HSE06 on r²SCAN+rVV10 geometries run on HfO2:Gd (Pca2₁, 6.25% cation-site substitution, 1.56% of O sites vacant for charge balance), (111) film, 0% biaxial strain, one Hf30Gd2O63 SQS (remark: not checked against measurements; 4f levels left out) finished: calculated Eg (counting any defect levels) = 4.91 eV
ωB97X-D3(BJ) run on pre-reactive complex of MoOF4 and CH3OH in their gas-phase addition to form Mo(CH3O)(OH)F4, S = 0 finished: H–O distance (bond broken in the reaction) = 0.97 Å, H-O Mayer bond order (bond broken by the reaction) = 0.92, distance between the Mo and O atoms that become bonded in the reaction = 2.21 Å, Mayer bond order of the Mo–O bond formed in the reaction = 0.41, distance between the H and O atoms that become bonded in the reaction = 3.38 Å, Mayer bond order of the H–O bond formed in the reaction = 0.00
r²SCAN+rVV10 run on Cl-covered Cu(111) (1.1 Cl atoms per nm² on the terrace), etch step *CuCl + *Cl → CuCl2(g) (the Cu is an adatom, and takes Cl from the terrace), 0.88 nm^2 surface supercell (remark: the open-shell product is less sure) finished: zero-point energy correction to the reaction energy, products separated = -0.02 eV
HISS run on near-interfacial V_In defect with one H atom added, a-Al2O3 on a-In3GaZn2O8, at a depth of 2.3 Å in amorphous In3GaZn2O8 from interface 1 (remark: one site in one model; the defect moves or rebonds away from this site; the passivant doesn't stay bonded at the defect; not checked against measurements) finished: DFT reaction energy of passivation against H2 molecules, EF at mid-gap in amorphous In3GaZn2O8 (negative values exothermic) = -2.62 eV
RPBE ΔSCF on r²SCAN+rVV10 geometries run on clean Mo(110) surface, surface Mo atom (bonded to H and 10 Mo, and to 2 C and Ru of the adsorbate; 0.3 Å above the adsorbate-free surface's top heavy atom) beside intact adsorbed RuCpEt(CO)2, adsorption density 0.89 nm⁻² (remark: its lab check passed, but had no case like this) finished: Mo 3d5/2 BE (vs. EF, one-point calibration to experiment) = 228.10 eV, Mo 3d5/2 core-level shift with respect to the substrate line = 0.20 eV
PBE0-D3(BJ)//ωB97X-D3(BJ) run on product complex of the gas-phase ligand exchange Al(N(CH3)2)3 + BH3 → AlH(N(CH3)2)2 + BH2N(CH3)2, S = 0 (remark: not checked against measurements) finished: enthalpy change from the free reactants at 298 K = -255.3 kJ/mol
rev-vdW-DF2 run on SiH2CH3 adsorbed on Ru(0001) (remark: a bond is so stretched that an adsorbate may be little more than its pieces) finished: shortest Si–Ru bond length between adsorbate and surface = 2.36 Å, shortest H–Ru bond length between adsorbate and surface = 1.67 Å, C–H bond length in the adsorbate = 1.10 Å, C–Si bond length in the adsorbate = 1.87 Å
PBE0-D3(BJ) on r²SCAN+rVV10 geometries run on regular-density glassy SiO2 (structure created by bond switching), reaction Si-O + H2O → Si-OH + H-O of one molecule with one Si-O bond, one representative site, d(Si–O) = 1.61 Å, ∠Si–O–Si = 166°, attacked Si bound to 4 O, leaving O to 2 Si (remark: the glass is a bond-switching model; the highest of 2 saddles; the attacked bond doesn't fully break; a higher saddle may lie on the way) finished: calculated zone-centre energy gap of the cell at the reaction's saddle point = 7.90 eV
rev-vdW-DF2//r²SCAN+rVV10 run on fluorinated (-111)-oriented slab of monoclinic ZrO2 with 18.0 × 10¹⁴ fluorine atoms per cm², reaction Zr* + F* + Zn(C2H5)2(g) → Zr(C2H5)* + ZnF(C2H5)(g) at a top Zr atom (originally bonded to already come out onto the surface, 6.4 Å from its site, and has 6 F), on a reconstructed surface, cell area 1.33 nm² (remark: not checked against measurements; includes a rearrangement of the surface; the surface has many rebuilt forms, and lower ones may exist; the surface is metastable, as it has a lower form) finished: ligand uptake energy (negative = exothermic) = 1.41 eV
transition-state theory on ωB97M-V//r²SCAN+rVV10 run on a-HfO2 slab with 6.7 surface OH per nm², reaction O-H* + Hf(NEtMe)4 → O-Hf(NEtMe)3* + HNEtMe (Hf(NEtMe)4 = tetrakis(ethylmethylamido)hafnium) at a full inhibitor layer of trimethoxy(propyl)silane (bound by Si(nPr)(OMe)3 + H* → SiC5H13O2* + CH4O; 2.5 per nm²), less one molecule per cell,, surface cell area 1.19 nm², p = 10 Pa (remark: not checked against measurements; crowded by its periodic images; one patch of a glass that a learned potential made; with estimated vibrations) finished: log10 of net reaction events per site per second at 150 °C, disregarding competing reactions = -8.5, log10 of net reaction events per site per second at 250 °C, disregarding competing reactions = -8.1, log10 of net reaction events per site per second at 350 °C, disregarding competing reactions = -7.9
r²SCAN on r²SCAN+rVV10 geometries run on bare Ir(111), intact adsorbed BH3, coverage 0.98 per nm² (remark: at best metastable, as a reacted form is lower) finished: work function with the adsorbate present = 5.24 eV
r²SCAN run on amorphous Ga-Zn mixed oxide with a molar Ga-to-Zn ratio of 1:2, O atom (neighbours Ga at 1.80 Å (which has 4 O), Zn at 1.88 Å (4 O), Zn at 1.93 Å (5 O)), non-defective cell, melt-quench realization 2 (remark: not checked against measurements; a learned potential made the glass) finished: initial-state O 1s core-level binding energy shift relative to the O average in the defect-free film = -0.63 eV
rev-vdW-DF2 run on β-Si3N4(0001) with surface densities of 6.0 nm⁻² for NH2 and 6.0 nm⁻² for NH, band of the rock of NH2 bonded to Hf and Si (one mode per cell) at the reacting site after the step N-HfCl3* + NH3 → N-HfCl2(NH2)* + HCl (earlier: HfCl4 binds at N-H and loses Cl as HCl), supercell cross-section 1.5 nm² (remark: such values missed their lab check in r2SCAN+rVV10; the product may have lower forms; less sure, as it couples to atoms that were held) finished: harmonic wavenumber = 815 cm⁻¹
transition-state theory on r²SCAN+rVV10 run on clean W(110) surface, reaction [C4H7O]* + Hf(MeCp)2Me(OMe) → Me* + [C4H7O]Hf(MeCp)2(OMe)* (Hf(MeCp)2Me(OMe) = methoxo(methyl)bis(methylcyclopentadienyl)hafnium) at a full inhibitor layer of butanal (bound by butanal → C4H7O* + ½ H2; 4.0 per nm²), surface cell area 1.48 nm², p = 10 Pa (remark: not checked against measurements; from a constrained structure, not a true saddle; with estimated vibrations) finished: log10 of the first-order pre-exponential factor for reaction of the adsorbed species in s⁻¹ at 250 °C = 9.7, log10[k(250 °C)/s⁻¹] for the adsorbed precursor state reacting = -12.1
RPBE on r²SCAN geometries run on Rh (Fm-3m, No. 225), γ-line for a rigid shift of 1/6[11-2] on the (111) plane (remark: not checked against measurements) finished: unstable stacking-fault energy, relaxed only along the normal = 436 mJ/m², generalised stacking fault energy at complete slip, with relaxation restricted to the normal direction = 194 mJ/m²
PBEsol ΔSCF on HSE06 geometries run on Al-doped HfO2/SiO2 on Si(001), mean line of the regular O atoms inside the amorphous SiO2 on the channel's lower face in a stack (remark: one small model of the interface; includes this model's interface dipole) finished: O 1s BE shift (vs. mean line inside the a-SiO2 on top of the channel) = 0.11 eV